First-principles data

- ZrTlS2F (space group P21/m): r2SCAN ΔHf -1.97 eV per atom
- CrCuKSe2S (space group P21/m): r2SCAN ΔHf -0.87 eV per atom
- Pu3Li4SbS8 (space group R-3m): r2SCAN ΔHf -1.62 eV per atom
- ZrTi2NiPd3As4 (space group Pm): r2SCAN ΔHf -0.78 eV per atom
- Ir3FeCe2Si4 (space group P-4m2): r2SCAN ΔHf -0.98 eV per atom
- CuPt2Y2 (space group Immm): r2SCAN ΔHf -1.02 eV per atom
- Cs2TiPo3 (space group Cmcm): r²SCAN+rVV10 ΔHf -0.91 eV per atom
- TcZr3 (space group Immm): r2SCAN ΔHf -0.23 eV per atom
- AlNiZrLi (space group F-43m): r2SCAN ΔHf -0.52 eV per atom
- GaRh5Ti6 (space group Immm): r2SCAN ΔHf -0.72 eV per atom
- Nb4InGaC2 (space group P-6m2): r2SCAN ΔHf -0.56 eV per atom
- Np2MgCs2S6 (space group C2/m): r²SCAN+rVV10 ΔHf -1.76 eV per atom
- Ca7Ba5 (space group Pmm2): r2SCAN ΔHf 0.02 eV per atom
- CoAc2CeO6 (space group P21/c): r²SCAN+U ΔHf -3.17 eV per atom
- C18H15Cl3O2 (space group P-1): r²SCAN+rVV10 ΔHf -0.16 eV per atom
- ordered Na0.5Li0.5TlCl4 (space group I-4): r²SCAN+rVV10 ΔHf -1.30 eV per atom
- Ag2SbBr6 (space group Pnnm): r²SCAN+rVV10 ΔHf -0.48 eV per atom
- C12H15N7O2 (space group P21/m): r²SCAN+rVV10 ΔHf -0.21 eV per atom
- PuAg2LiO4 (space group P2/m): r2SCAN ΔHf -1.82 eV per atom
- ScTb2K3S6 (space group C2/m): r²SCAN+rVV10 ΔHf -2.14 eV per atom
- Y5Co19 (space group R-3m): r2SCAN ΔHf -0.08 eV per atom
- Al2Y4La (space group R-3m): r2SCAN ΔHf -0.23 eV per atom
- C13H20O7 (space group P21): r²SCAN+rVV10 ΔHf -0.37 eV per atom
- Ga3PtSr2 (space group Pmm2): r2SCAN ΔHf -0.72 eV per atom